Computed values

crystal	symmetry	system	functional	remark	result
RhAl	Pm-3m	randomly placed Ti atoms on Al sites, 2.8 per 100 lattice sites, or 6% of the Al sites	PBEsol	-	minimum interatomic distance r<sub>min</sub> for Ti-Ti pairs 3.06 Å; d<sub>min</sub>(Ti–Al) 2.94 Å; d<sub>min</sub>(Ti–Rh) 2.56 Å; minimum interatomic distance r<sub>min</sub> for Al-Al pairs 2.96 Å; d<sub>min</sub>(Al–Rh) 2.56 Å; minimum interatomic distance r<sub>min</sub> for Rh-Rh pairs 2.96 Å
HBr adsorbed on GaN(0001), with H on three in four of the top Ga atoms	-	coverage 0.95 per nm², reacted: split into Br (on Ga) and H2 (with H from the surface, unbound), 1 Br-H bond opened	ωB97M-V//r2SCAN+rVV10	not checked against measurements; the slab has an unscreened polarization field; other products may be lower	reactive adsorption energy from the gas (negative if exothermic) -1.57 eV